Within HSE, AlInGe2O7 (Imma) is found to have a ΔHf of -1.89 eV/atom.
A neutral oxygen-site vacancy (V_{O}) in NpCuPO (P4/nmm) (32-atom simulation cell) was studied in LDA, where its density of states within about 0.4 eV of the Fermi energy equals 1.294 states/eV per atom, its electron spin polarization in an energy window around EF equals 90.82 %, its net spin magnetic moment per cell equals 26.16 Bohr magnetons and its maximum spin magnetic moment on a single atom equals 2.698 Bohr magnetons.
Se substituting for As (4-fold site) in CdAs4 (P21/c) (1 in 24) was studied in HSE, where its density of states within about 0.4 eV of the Fermi energy equals 0.145 states/eV per atom.
Within HSE12, ordered Hf0.25Zr0.25Ti1.5Pd2InSb (C2) (remark: doubtful: it includes the strain energy of another functional's geometry) is found to have a ZrTi3Pd4In2Sb2–HfTi3Pd4In2Sb2 mixing energy (C2 endmembers as reference) of 0.008 meV per atom.
A (110)-oriented film of PdNiCu4 (≈9 Å thick, Cu → Zn substitution at the outermost Cu sites) was studied in GGA-PBEsol, where its electron work function equals 4.66 eV.
A boron substitutional on nitrogen (B_{N}) in Ba3CrN3 (P6_3/m) (substitution level 1/12) was studied in WC, where its density of states within about 0.4 eV of the Fermi energy equals 0.309 states/eV per atom, its electron spin polarization in an energy window around EF equals -2.99 %, its net spin magnetic moment per cell equals 0.498 Bohr magnetons and its maximum spin magnetic moment on a single atom equals 0.129 Bohr magnetons.
A vanadium substitutional on iridium in A15 Nb3Ir (substitution level 1/8) was studied in HSE, where its density of states within about 0.4 eV of the Fermi energy equals 0.500 states/eV per atom.
A neutral Rh vacancy in ZrIrRhIn (I-4m2) (32-atom cell, from the pure elements) was studied in HSE (remark: doubtful: it includes the strain energy of another functional's geometry), where its formation enthalpy equals 2.26 eV.